crystal, case, method, remark, "solute energy at the most stable free-surface site on either side of the fracture, relative to interstitial solution in bulk Cu (negative = segregates) [eV]"
B at the Σ27 (115) symmetric tilt grain boundary (tilt axis [1-10]) in fcc Cu, one solute per 1.00 nm² of boundary area, r2SCAN, not checked against measurements, -1.02